## Hf$_5$S$_3$Se$_5$Te$_2$ (space group P3m1), +1.5% biaxial strain in the (0001) plane
r²SCAN+D3(BJ) results
out-of-plane strain normal to (0001): -0.697 %

## Ba3Hf2ZrO9 (space group Cmmm)
GGA-PBEsol results
V/N: 14.5 Å3/atom

## BaCaZnP$_2$ (space group Cmc2$_1$)
GGA-PBEsol results
remark: without LO-TO splitting
highest phonon wavenumber at q = 0 (without LO–TO splitting): 289 cm-1

## Cs$_2$LiInCl$_6$ (space group P$\bar{3}$m1)
HSE06+BSE results
binding energy E$_{bind}$ of the lowest momentum-direct exciton: 1.363 eV
E$_{opt}$ (first bright exciton): 4.148 eV
refractive index n at 589 nm with electron-hole interaction: 1.813

## AuGaSe$_2$ (space group C2)
GGA-PBEsol results
G$_{Hill}$: 14.37 GPa
Hill-averaged Young's modulus: 38.41 GPa
VRH Poisson's ratio: 0.337
polycrystalline longitudinal sound velocity: 2.763 km/s
S-wave velocity of the polycrystalline material: 1.371 km/s

## BaLaAu$_2$Sn$_2$ (space group P$\bar{3}$m1)
SevenNet-0 (machine-learned potential) results
G$_{Hill}$: 16.16 GPa
Hill-averaged Young's modulus: 43.37 GPa
second-order elastic constant C$_{11}$: 90.81 GPa
second-order elastic constant C$_{12}$: 49.16 GPa
second-order elastic constant C$_{13}$: 33.97 GPa
second-order elastic constant C$_{33}$: 42.19 GPa

## VMnIn$_2$ (space group F$\bar{4}$3m)
HSE06 hybrid DFT results
remark: doubtful: the cell is unstable against strain in DFT
second-order elastic constant C$_{11}$: -59.18 GPa
second-order elastic constant C$_{12}$: 109.6 GPa
second-order elastic constant C$_{44}$: -2.65 GPa

## K3NaSe2 (space group P-4m2)
optB88-vdW results
effective mass of electrons: 0.29 m_e

## YTeH (space group P$\bar{6}$m2), -1.2% uniaxial strain along [0001]
r²SCAN+rVV10 results
V/N: 19.3 Å3/atom

## ZnGe2O5 (space group C2/c)
HSE06+BSE results
refractive index n at 589 nm with electron-hole interaction: 1.907

## Ca2Nb2O7 (space group C2/m)
GGA-PBEsol results
Debye temperature from elastic wave velocities: 382.6 K

## GeSc$_2$STe$_3$ (space group R3m), -0.5% biaxial strain in the (0001) plane
r²SCAN+rVV10 results
cell length a: 3.914 angstrom
lattice parameter c: 41.08 angstrom
ρ: 5.276 g/cc
⟨d$_{NN}$⟩: 2.754 angstrom
shortest center-to-vertex distance in the Sc coordination polyhedron: 2.713 angstrom
distance from Sc to its farthest first-shell neighbor: 2.844 angstrom

## Al$_8$In (space group I4/mmm)
PET-OMat-S (machine-learned potential) results
enthalpy of formation: 0.07 eV/atom

## Cu$_2$SnGeP$_4$ (space group I$\bar{4}$)
PET-OMAD-S (machine-learned potential) results
lowest zone-center optical phonon frequency (negative if imaginary): 84.94 cm-1

## ZrRhPdAu (space group Pmmm), +1.6% uniaxial strain along [010]
HSE06 hybrid DFT results
lowest zone-center optical phonon frequency (negative if imaginary): 110.8 cm-1

## Ca$_2$HgO$_3$ (space group R$\bar{3}$m)
GGA-PBEsol results
remark: without LO-TO splitting
highest phonon wavenumber at q = 0 (without LO–TO splitting): 677 cm-1

## wakefieldite (YVO$_4$)
r²SCAN+D3(BJ)-ATM results
enthalpy of formation: -3.31 eV/atom

## Rb$_2$LaBiS$_4$ (space group P2/m)
vdW-DF3-opt1 results
enthalpy of formation: -1.50 eV/atom

## YWN$_3$ (space group Cmcm)
r2SCAN meta-GGA results
V/N: 13.6 Å3/atom

## BiCuO4 (space group Cmmm), +1% biaxial strain in the (001) plane
HSE06 hybrid DFT results
computed energy gap: 0.00 eV

## BaPdCuSi (space group R3m)
GGA-PBEsol results
ρ × λ (directional average): 14.92 10⁻¹⁶ Ω m²
in-plane ρλ product: 10.62 10⁻¹⁶ Ω m²
product of resistivity and electron mean free path along the c direction: 77.74 10⁻¹⁶ Ω m²
VRH Poisson's ratio: 0.333
polycrystalline longitudinal sound velocity: 3.941 km/s
S-wave velocity of the polycrystalline material: 1.971 km/s

## Ag2ZnSnTe4 (space group I-4), +0.75% biaxial strain in the (001) plane
evGW0@r²SCAN results
computed direct band gap: 0.803 eV

## TaNb5Ir2 (space group I4/mmm)
LDA (VWN) results
D(E) averaged from about 0.2 eV below to about 0.2 eV above E$_F$: 0.844 states/eV per atom

## Mn2Co3Tl (space group Cmmm), on the lattice of Mn2Co3Al
GGA-PBEsol results
D(E) averaged from about 0.2 eV below to about 0.2 eV above E$_F$: 0.567 states/eV per atom
degree of spin polarisation around E$_F$: 66.66 %
highest spin moment of any atom: 2.592 μ_B